LDA gives Cu₂NbN₂Br (P6̄m2) ((101̄0)-plane biaxial strain: +4.5%) a volume of 13 Å³ per atom.
PBEsol predicts that NiMn (P4/mmm) (using the NiPt cell parameters) has a Drude plasma energy (along c) of 6.366 eV, a resistivity times mean free path, ρλ (mean over directions) of 8.249 10⁻¹⁶ Ω m², a resistivity times mean free path, ρλ (in the basal plane) of 9.862 10⁻¹⁶ Ω m² and a resistivity times mean free path, ρλ (along c) of 6.215 10⁻¹⁶ Ω m².
PBE predicts that GeSiN₂O (Cm) ((001)-plane biaxial strain: -0.75%) has an energy relative to the unstrained cell of 1.545 meV/atom and a mean in-plane stress, positive in tension of -2.203 GPa.
BLYP predicts that CaSrRu2O6 (Fm-3m) has a net magnetic moment of 0.3 μB per atom.
MACE-MPA-0 (machine-learned potential) gives Cu₃Ni (Pm3̄m) a shear modulus (Hill average) of 54.20 GPa, a Young's modulus (Hill average) of 143.9 GPa, an elastic constant C11 of 170.8 GPa, an elastic constant C12 of 123.2 GPa, an elastic constant C44 of 93.11 GPa and a Poisson's ratio (Hill average) of 0.328.
PBEsol gives Ag₂SiO₃ (P2₁/m) (using the Ag₂CO₃ cell parameters) (remark: without LO-TO splitting) a highest zone-center phonon frequency of 1109 cm⁻¹.
LDA gives K₂SnWF₁₂ (Cmmm) a lattice constant a of 7.185 Å, a lattice constant b of 7.550 Å, a lattice constant c of 9.148 Å, a density of 4.074 g/cm³ and a mean distance to the nearest neighbour of 1.962 Å.
vdW-DF-cx predicts that MoRe₆Co (P6̄m2) has a volume of 14 Å³ per atom.
MS2 predicts that LaPd2Si2 (I4/mmm) has a density of states within about 0.2 eV of the Fermi level of 0.516 states/eV per atom.
rSCAN predicts that CoCu (P6₃/mmc) has a density of states within about 0.2 eV of the Fermi level of 0.536 states/eV per atom, a mean Fermi velocity of 5.029 10⁵ m/s, a spin polarisation near the Fermi level of -47.96 % and a largest spin moment on one atom of 1.873 μB.
r2SCAN gives YScAlN₃ (Amm2) (remark: doubtful) a hole mass (harmonic mean over directions) of 0.444 m_e.
PBEsol gives Sn₂ZnH₆ (I4/mmm) a volume of 11 Å³ per atom.
PBE+D3 predicts that Li₂Sn₂C₃ (R3m) (+1.6% (0001) biaxial strain, out-of-plane dimension fixed) has a density of states within about 0.2 eV of the Fermi level of 0.346 states/eV per atom.
PBEsol predicts that LiBrF6 (R-3) has a shear modulus (Hill average) of 4.08 GPa, a Young's modulus (Hill average) of 10.37 GPa, an elastic constant C11 of 6.31 GPa, an elastic constant C12 of 2.61 GPa and an elastic constant C13 of 4.17 GPa.
PBE predicts that OsAgS₃ (R3c) (+2% (0001) biaxial strain, out-of-plane dimension fixed) has a mean distance to the nearest neighbour of 2.375 Å, a shortest distance from Ag to its first shell of neighbours of 2.562 Å and a longest distance from Ag to its first shell of neighbours of 2.642 Å.
r2SCAN predicts that Mg5Zn2O7 (C2/m) has a formation energy of -2.6 eV per atom.
WC predicts that Sr₂PdO₃ (Immm) (-1% strain applied along the [001] axis) has an energy relative to the unstrained cell of 1.271 meV/atom and a uniaxial stress, positive in tension of -2.773 GPa.
PET-OMat-S (machine-learned potential) gives Cd₆STe₅ (Cm) a formation energy of -0.5 eV per atom.
PBEsol gives Hf₃Si₃N₈ (Pm) (remark: doubtful) a mean electron effective mass of 0.54 electron masses.
MACE-MPA-0 (machine-learned potential) gives YAlB₂N₄ (P6̄m2) (remark: doubtful: it includes the strain energy of another functional's geometry) a formation energy of 0.4 eV per atom.
PBE+U predicts that Gd₂PdGa₈Al₄ (P4/nbm) has a lattice constant a of 6.049 Å and a lattice constant c of 15.74 Å.
PBEsol gives B3N2P (Imm2) a theoretical band gap of 0.6 eV.
PET-OMat-S (machine-learned potential) predicts that Al₉PtNi₂ (P4/mmm) has a bulk modulus of 118 GPa.
PET-MAD-S 1.6 (machine-learned potential) predicts that ScGa₂B₃N₆ (Cm) has a formation energy of -0.7 eV per atom.